Computed values

Compound; Case; Method; Result
pair of neutral Cl and Ba atoms in vacuum; lowest-energy electronic state found; scalar-relativistic r²SCAN; "relative energy E_rel of the second-lowest vs. the lowest electronic configuration found at 0.25 Å 0.20 eV; relative energy E_rel of the second-lowest vs. the lowest electronic configuration found at 0.3 Å 0.22 eV; relative energy E_rel of the second-lowest vs. the lowest electronic configuration found at 0.35 Å 0.34 eV; relative energy E_rel of the second-lowest vs. the lowest electronic configuration found at 1 Å 0.35 eV; relative energy E_rel of the second-lowest vs. the lowest electronic configuration found at 1.1 Å 0.06 eV; relative energy E_rel of the second-lowest vs. the lowest electronic configuration found at 1.2 Å 0.80 eV"
an isolated pair of neutral K and Sn atoms; lowest electronic state found; scalar-relativistic r²SCAN; "relative energy E_rel of the second-lowest vs. the lowest electronic configuration found at 0.4 Å 0.25 eV; relative energy E_rel of the second-lowest vs. the lowest electronic configuration found at 0.45 Å 0.45 eV; relative energy E_rel of the second-lowest vs. the lowest electronic configuration found at 0.5 Å 0.28 eV; relative energy E_rel of the second-lowest vs. the lowest electronic configuration found at 0.7 Å 0.99 eV; relative energy E_rel of the second-lowest vs. the lowest electronic configuration found at 0.9 Å 0.15 eV; relative energy E_rel of the second-lowest vs. the lowest electronic configuration found at 1 Å 0.46 eV"
pair of neutral Rh and La atoms in vacuum; lowest-energy electronic state found; scalar-relativistic r²SCAN; "relative energy E_rel of the second-lowest vs. the lowest electronic configuration found at 1.3 Å 0.86 eV; relative energy E_rel of the second-lowest vs. the lowest electronic configuration found at 1.4 Å 0.74 eV; relative energy E_rel of the second-lowest vs. the lowest electronic configuration found at 1.5 Å 0.63 eV; relative energy E_rel of the second-lowest vs. the lowest electronic configuration found at 1.6 Å 0.59 eV; relative energy E_rel of the second-lowest vs. the lowest electronic configuration found at 1.8 Å 0.63 eV; relative energy E_rel of the second-lowest vs. the lowest electronic configuration found at 2 Å 0.76 eV"
pair of neutral Xe and Ba atoms in vacuum; lowest-energy electronic state found; scalar-relativistic r²SCAN; "relative energy E_rel of the second-lowest vs. the lowest electronic configuration found at 2.2 Å 0.47 eV; relative energy E_rel of the second-lowest vs. the lowest electronic configuration found at 2.4 Å 0.47 eV; relative energy E_rel of the second-lowest vs. the lowest electronic configuration found at 2.6 Å 0.45 eV; relative energy E_rel of the second-lowest vs. the lowest electronic configuration found at 2.8 Å 0.43 eV; relative energy E_rel of the second-lowest vs. the lowest electronic configuration found at 3 Å 0.41 eV; relative energy E_rel of the second-lowest vs. the lowest electronic configuration found at 3.25 Å 0.40 eV"
pair of neutral Si and Tl atoms in vacuum; lowest-energy electronic state found; scalar-relativistic r²SCAN; "relative energy E_rel of the second-lowest vs. the lowest electronic configuration found at 2 Å 0.09 eV; relative energy E_rel of the second-lowest vs. the lowest electronic configuration found at 2.2 Å 0.60 eV"
pair of neutral Ba and Tl atoms in vacuum; lowest-energy electronic state found; scalar-relativistic r²SCAN; "relative energy E_rel of the second-lowest vs. the lowest electronic configuration found at 1.4 Å 0.88 eV; relative energy E_rel of the second-lowest vs. the lowest electronic configuration found at 1.5 Å 0.77 eV; relative energy E_rel of the second-lowest vs. the lowest electronic configuration found at 1.6 Å 0.66 eV; relative energy E_rel of the second-lowest vs. the lowest electronic configuration found at 1.8 Å 0.44 eV; relative energy E_rel of the second-lowest vs. the lowest electronic configuration found at 2 Å 0.22 eV; relative energy E_rel of the second-lowest vs. the lowest electronic configuration found at 2.2 Å 0.02 eV"
pair of neutral Mg and Rh atoms in vacuum; lowest-energy electronic state found; scalar-relativistic r²SCAN; "relative energy E_rel of the second-lowest vs. the lowest electronic configuration found at 0.2 Å 0.77 eV; relative energy E_rel of the second-lowest vs. the lowest electronic configuration found at 0.25 Å 0.75 eV; relative energy E_rel of the second-lowest vs. the lowest electronic configuration found at 0.3 Å 0.67 eV; relative energy E_rel of the second-lowest vs. the lowest electronic configuration found at 0.35 Å 0.54 eV; relative energy E_rel of the second-lowest vs. the lowest electronic configuration found at 0.4 Å 0.31 eV; relative energy E_rel of the second-lowest vs. the lowest electronic configuration found at 0.5 Å 0.92 eV"
pair of neutral Ba and Ta atoms in vacuum; lowest-energy electronic state found; scalar-relativistic r²SCAN; "relative energy E_rel of the second-lowest vs. the lowest electronic configuration found at 0.4 Å 0.27 eV; relative energy E_rel of the second-lowest vs. the lowest electronic configuration found at 1.1 Å 0.76 eV; relative energy E_rel of the second-lowest vs. the lowest electronic configuration found at 1.2 Å 0.53 eV; relative energy E_rel of the second-lowest vs. the lowest electronic configuration found at 1.3 Å 0.22 eV; relative energy E_rel of the second-lowest vs. the lowest electronic configuration found at 1.4 Å 0.67 eV; relative energy E_rel of the second-lowest vs. the lowest electronic configuration found at 1.5 Å 0.20 eV"
pair of neutral C and Ni atoms in vacuum; lowest-energy electronic state found; scalar-relativistic r²SCAN; "relative energy E_rel of the second-lowest vs. the lowest electronic configuration found at 0.5 Å 0.26 eV; relative energy E_rel of the second-lowest vs. the lowest electronic configuration found at 0.6 Å 0.42 eV; relative energy E_rel of the second-lowest vs. the lowest electronic configuration found at 0.7 Å 0.38 eV; relative energy E_rel of the second-lowest vs. the lowest electronic configuration found at 0.8 Å 0.36 eV; relative energy E_rel of the second-lowest vs. the lowest electronic configuration found at 0.9 Å 0.31 eV; relative energy E_rel of the second-lowest vs. the lowest electronic configuration found at 1 Å 0.21 eV"
pair of neutral Sr and In atoms in vacuum; lowest-energy electronic state found; scalar-relativistic r²SCAN; "relative energy E_rel of the second-lowest vs. the lowest electronic configuration found at 0.7 Å 0.36 eV; relative energy E_rel of the second-lowest vs. the lowest electronic configuration found at 0.8 Å 0.28 eV; relative energy E_rel of the second-lowest vs. the lowest electronic configuration found at 0.9 Å 0.43 eV; relative energy E_rel of the second-lowest vs. the lowest electronic configuration found at 1 Å 0.43 eV; relative energy E_rel of the second-lowest vs. the lowest electronic configuration found at 1.1 Å 0.39 eV; relative energy E_rel of the second-lowest vs. the lowest electronic configuration found at 1.2 Å 0.34 eV"
pair of neutral Nb and Cs atoms in vacuum; lowest-energy electronic state found; scalar-relativistic r²SCAN; "relative energy E_rel of the second-lowest vs. the lowest electronic configuration found at 2.2 Å 0.18 eV; relative energy E_rel of the second-lowest vs. the lowest electronic configuration found at 2.4 Å 0.61 eV; relative energy E_rel of the second-lowest vs. the lowest electronic configuration found at 2.6 Å 0.80 eV; relative energy E_rel of the second-lowest vs. the lowest electronic configuration found at 2.8 Å 0.67 eV"
pair of neutral Mn and Zr atoms in vacuum; lowest-energy electronic state found; scalar-relativistic r²SCAN; "relative energy E_rel of the second-lowest vs. the lowest electronic configuration found at 1.6 Å 0.25 eV; relative energy E_rel of the second-lowest vs. the lowest electronic configuration found at 1.8 Å 0.75 eV; relative energy E_rel of the second-lowest vs. the lowest electronic configuration found at 2 Å 0.77 eV"
pair of neutral Mo and Ir atoms in vacuum; lowest-energy electronic state found; scalar-relativistic r²SCAN; "relative energy E_rel of the second-lowest vs. the lowest electronic configuration found at 0.8 Å 0.08 eV; relative energy E_rel of the second-lowest vs. the lowest electronic configuration found at 0.9 Å 0.14 eV; relative energy E_rel of the second-lowest vs. the lowest electronic configuration found at 1 Å 0.39 eV; relative energy E_rel of the second-lowest vs. the lowest electronic configuration found at 1.1 Å 0.06 eV; relative energy E_rel of the second-lowest vs. the lowest electronic configuration found at 1.2 Å 0.19 eV; relative energy E_rel of the second-lowest vs. the lowest electronic configuration found at 1.3 Å 0.58 eV"
an isolated pair of neutral Se and Hg atoms; lowest electronic state found; scalar-relativistic r²SCAN; "relative energy E_rel of the second-lowest vs. the lowest electronic configuration found at 2 Å 0.96 eV; relative energy E_rel of the second-lowest vs. the lowest electronic configuration found at 2.2 Å 0.44 eV; relative energy E_rel of the second-lowest vs. the lowest electronic configuration found at 2.4 Å 0.02 eV"
an isolated pair of neutral Al and Ir atoms; lowest electronic state found; scalar-relativistic r²SCAN; "relative energy E_rel of the second-lowest vs. the lowest electronic configuration found at 0.8 Å 0.28 eV; relative energy E_rel of the second-lowest vs. the lowest electronic configuration found at 0.9 Å 0.47 eV; relative energy E_rel of the second-lowest vs. the lowest electronic configuration found at 1 Å 0.06 eV; relative energy E_rel of the second-lowest vs. the lowest electronic configuration found at 1.1 Å 0.25 eV; relative energy E_rel of the second-lowest vs. the lowest electronic configuration found at 1.2 Å 0.43 eV; relative energy E_rel of the second-lowest vs. the lowest electronic configuration found at 1.3 Å 0.70 eV"
pair of neutral Nb and Au atoms in vacuum; lowest-energy electronic state found; scalar-relativistic r²SCAN; "relative energy E_rel of the second-lowest vs. the lowest electronic configuration found at 0.8 Å 0.08 eV; relative energy E_rel of the second-lowest vs. the lowest electronic configuration found at 0.9 Å 0.10 eV; relative energy E_rel of the second-lowest vs. the lowest electronic configuration found at 1 Å 0.36 eV; relative energy E_rel of the second-lowest vs. the lowest electronic configuration found at 1.1 Å 0.63 eV; relative energy E_rel of the second-lowest vs. the lowest electronic configuration found at 1.2 Å 0.36 eV; relative energy E_rel of the second-lowest vs. the lowest electronic configuration found at 1.3 Å 0.01 eV"